First-principles data

compound	symmetry	theory	DOS at the Fermi level [per eV per atom]
CsCoFe2Cl8	P-1	r²SCAN+U+rVV10	0.64
Cu7As	Fm-3m	r2SCAN meta-GGA	0.27
monoclinic Ir<sub>3</sub>Zn<sub>22</sub>	#12	r2SCAN meta-GGA	0.27
orthorhombic KSrReH<sub>9</sub>	#62	r2SCAN meta-GGA	0.12
Sn6TeSe5	C2/m	r²SCAN+rVV10	0.002
monoclinic Pd<sub>2</sub>Cu<sub>3</sub>Zn	#12	r2SCAN meta-GGA	0.29
Sr2Ag3Sn	Pmc21	r2SCAN meta-GGA	0.63
Ti4InGeC2	P-6m2	r2SCAN meta-GGA	0.38
YBi2O4Te	P4/mmm	r2SCAN meta-GGA	0.13
hexagonal Hf<sub>4</sub>N<sub>3</sub>S	#194	r2SCAN meta-GGA	0.35
cubic ScIn<sub>7</sub>	#225	r2SCAN meta-GGA	0.47
orthorhombic Ta<sub>3</sub>Nb<sub>3</sub>Rh<sub>2</sub>	#25	r2SCAN meta-GGA	0.46
trigonal Hf<sub>3</sub>TiC<sub>2</sub>Se<sub>2</sub>	#156	r2SCAN meta-GGA	0.19
monoclinic Sc<sub>2</sub>AlSi<sub>2</sub>	#12	r2SCAN meta-GGA	0.33
cubic HfZn	#221	r2SCAN meta-GGA	0.23
TaB2	I41/amd	r2SCAN meta-GGA	0.30